{"formula": "Hf2Ir3Ni3", "sg": "Pmmm", "case": "(010) plane strained biaxially by -0.75%", "xc": "MACE-MPA-0 (machine-learned potential)", "E(ε) − E(0) [meV per atom]": 1.798, "average in-plane stress (σ_xx + σ_yy)/2 (tensile > 0) [GPa]": -2.700}
{"formula": "ScY2Ga2N5", "sg": "Imm2", "xc": "PBEsol", "cell volume per atom [Å^3/atom]": 14.4}
{"formula": "hexagonal delafossite ScCuO2", "case": "shear strain of +4.5% between the [11-20] and [1-100] directions", "xc": "HSE06", "average nearest-neighbor distance [Å]": 1.902, "minimum distance from O to its nearest neighbors [Å]": 1.836, "first-shell O bond distance (max.) [Å]": 1.836}
{"formula": "Hf3Ir", "sg": "Pm-3n", "xc": "r2SCAN", "density of states within about 0.2 eV of the Fermi energy [states/eV per atom]": 1.099}
{"formula": "UAsSe", "sg": "I4/mmm", "xc": "SevenNet-l3i5 (machine-learned potential)", "B_0 [GPa]": 85, "experiment": "UAsSe (P4/nmm): bulk modulus = 99 GPa"}
{"formula": "Cs2TaCl4I2", "sg": "I4/mmm", "xc": "LDA", "theoretical band gap [eV]": 0.00}
{"formula": "CSe2", "sg": "R-3c", "case": "at 1 GPa", "xc": "HSE06+D3", "cell volume per atom [Å^3/atom]": 28.5}
{"formula": "Rb2VBr5", "sg": "I4mm", "case": "-0.8% uniaxial deformation along [001]", "xc": "HSE06", "maximum spin magnetic moment on a single atom [μB]": 1.994}
{"formula": "IrPt2PdSi4", "sg": "Pm", "xc": "r2SCAN+rVV10", "remark": "doubtful: it includes the strain energy of another functional's geometry", "formation enthalpy [eV atom⁻¹]": -0.71}
{"formula": "Ge3Bi2Se3Te3", "sg": "R3m", "xc": "r2SCAN+rVV10", "density of states within about 0.4 eV of the Fermi energy [states/eV per atom]": 0.146}
{"formula": "ordered In0.8Ga0.2N", "sg": "I4/m", "case": "+1.6% strain along [100], no Poisson relaxation", "xc": "GFN1-xTB (tight binding)", "E(ε) − E(0) [meV per atom]": 2.646, "uniaxial stress (+ tensile, − compressive) [GPa]": 3.664}
{"formula": "HfZr2TiTe8", "sg": "P2/m", "xc": "r2SCAN+D3(BJ)", "average nearest-neighbor distance at the 6-coordinate Ti site [Å]": 2.801}
{"formula": "K2AcBiSe4", "sg": "P2/m", "xc": "HSE06", "theoretical band gap [eV]": 2.35}
{"formula": "Pb5HgO6", "sg": "C2/m", "xc": "r2SCAN", "CBM effective mass [m₀]": 0.25}
{"formula": "Rb3CsAg2Bi2", "sg": "Pm", "xc": "PBEsol", "wavenumber of the lowest-lying optical phonon at the Brillouin zone centre (negative if imaginary) [cm-1]": 23.41}
{"formula": "HfMnRhGe", "sg": "F-43m", "xc": "revPBE0", "theoretical band gap [eV]": 1.59}